Simulation summary

* monoclinic As<sub>2</sub>Se<sub>3</sub> in P2<sub>1</sub>/c, substitutional Pd impurity at the As site, 4e Wyckoff site, 3 Se neighbours, mean distance 2.42 Å: G₀W₀@r²SCAN + r²SCAN+rVV10 relaxation energies (remark: less sure for a partly filled d or f shell; not converged with the cell's size; not checked against measurements) (0/1+) defect level above the top of the valence band 0.44 eV, (1−/0) defect level above the top of the valence band 1.16 eV, (3−/1−) defect level above the top of the valence band 1.85 eV
* GaAs:Zr (F-43m, [Zr] = 1.4×10²¹ cm⁻³, 6.25% of the Ga sublattice), regularly spaced neutral dopants, constrained to the pristine r2SCAN cell, no SO coupling: LAK on r²SCAN geometries (remark: not checked against measurements) net magnetic moment per dopant 1 μB, local magnetic moment of Zr 0.54 μB, moment carried by the atoms neighbouring zirconium -0.06 μB